Computed values

According to r²SCAN, CrIr (P4/mmm) has a magnetic moment of 0.00 μ_B/atom.
According to HSE06+D3, KTaO3 (Pm-3m) has a magnetic moment of 0.00 μ_B/atom.
According to r²SCAN, MgRu2Si (Fm-3m) has a magnetic moment of 0.00 μ_B/atom.
At the r²SCAN level, KSrSb (Pnma) shows a magnetic moment of 0.00 μ_B/atom.
At the r2SCAN+rVV10 level, HgCrF8 (Cmmm) (remark: the magnetic order is undecided) shows a magnetic moment of 0.00 μ_B/atom.
At the r²SCAN level, Cs2NaTaO4 (P21/m) shows a magnetic moment of 0.00 μ_B/atom.
At the r²SCAN level, La2HgH2 (I4/mmm) shows a magnetic moment of 0.00 μ_B/atom.
At the r²SCAN level, CsRbAu (Cmcm) shows a magnetic moment of 0.00 μ_B/atom.
At the r²SCAN level, Mo3Al2C (P4132) shows a magnetic moment of 0.00 μ_B/atom.
At the HSE level, Bi(CO3)F (Amm2) shows a magnetic moment of 0.00 μ_B/atom.
At the r²SCAN level, Re2TcB (Cmcm) shows a magnetic moment of 0.00 μ_B/atom.
According to r²SCAN, Mg2Rh (P4/mmm) has a magnetic moment of 0.00 μ_B/atom.
According to HSE, Dion–Jacobson layered perovskite CsBiNb2O7 has a magnetic moment of 0.00 μ_B/atom.
At the r²SCAN level, CaNi2Si (Cmcm) shows a magnetic moment of 0.00 μ_B/atom.
At the HSE06+D3 level, NaCuZn3Te4 (P63mc) shows a magnetic moment of 0.00 μ_B/atom.
According to r2SCAN+rVV10, Li4CdP2 (Pmm2) has a magnetic moment of 0.00 μ_B/atom.